Calculated properties

With HISS, we obtain for MgHg2ZnSe4 (R3m, No. 160) a conduction-band effective mass of 0.10 m₀.
With HSE06+D3(BJ), we obtain for AgAuS (P2_1/m, No. 11) ((100) in-plane biaxial strain of +1%) a theoretical band gap E_g of 0.5 eV.
Calculations on Ca4AsP11 (P1, No. 1) ((100) in-plane biaxial strain of -2%) with MACE-MPA-0 (machine-learned potential) yield an E(ε) − E(0) of 3.612 meV/atom and an average in-plane stress (tensile positive) of -1.313 GPa.
Calculations on Cs2SrCdCl6 (Fm-3m, No. 225) ((110) in-plane biaxial strain of +0.8%) with r2SCAN+D4 yield an E(ε) − E(0) of 0.600 meV/atom and an average in-plane stress (tensile positive) of 0.371 GPa.
With DFT-HSE06, we obtain for TaV4W (F-43m, No. 216) a theoretical band gap E_g of 0.0 eV.
Calculations on CaS2 (Cmcm) with DFT-r2SCAN yield a conduction-band effective mass of 0.40 m₀.
Calculations on In3GaSe2S2 (R3m, No. 160) with r2SCAN+D3(BJ) yield a minimum optical phonon frequency ω_min at the Γ point (imaginary modes negative) of 19.22 1/cm.
Calculations on CsTlZrF6 (P312, No. 149) with DFT-PBEsol yield a theoretical band gap E_g of 5.2 eV.
With DD-RSH-CAM, we obtain for CsK2Bi (Fm-3m) (on the lattice of CsK2Sb) a theoretical minimum direct band gap of 1.126 eV.
Calculations on SnGeSi (P-3m1, No. 164) (+4.5% (0001) biaxial strain, out-of-plane dimension fixed) with rSCAN yield a density of electronic states g(E) within roughly 0.2 eV on either side of the Fermi level of 0.049 states/eV per atom.
With DFT-r2SCAN, we obtain for NaLiTe (P-62m, No. 189) a theoretical band gap E_g of 2.9 eV.
With N12, we obtain for Ba4AsCl5 (Immm) a theoretical band gap E_g of 1.6 eV.
With DFT-r2SCAN, we obtain for K2TiTeO6 (Fm-3m) a V/N of 12 A^3/atom.
Calculations on TaNb3Pd4 (I4/mmm, No. 139) with DFT-HSE06 yield a formation energy of -0.4 eV atom⁻¹.
With PET-OMAD-S (machine-learned potential), we obtain for VWCN (Pmn2_1, No. 31) a Voigt–Reuss–Hill shear modulus of 236.2 GPa, a Young's modulus (Voigt–Reuss–Hill average) of 574.3 GPa, a ν_H of 0.216, a longitudinal wave velocity of the polycrystalline aggregate of 7.528 km s⁻¹, a transverse elastic wave velocity in the polycrystal of 4.532 km s⁻¹ and an elastic Debye temperature θ_D of 706.7 K.
With DFT-PBEsol, we obtain for LaAlTa2O8 (Imm2, No. 44) a V/N of 13 A^3/atom.